First-principles data

HSE06 ΔSCF predicts that an O atom (bonded to 3 Si at 1.79 to 1.80 Å; 4.9 Å from the defect's centre; 4.7 Å into the amorphous SiO2 from the interface) at an O vacancy (charge +2; 2.0 Å into the amorphous SiO2 from the interface) in a stack of m-HfO₂(001) on a-SiO₂ (remark: atoms' shifts narrowly missed their lab check; one small model of the interface; atoms move off their sites; includes this model's interface dipole) has a ΔBE of O 1s (reference: mean line inside monoclinic HfO₂, defect absent) of 4.61 eV.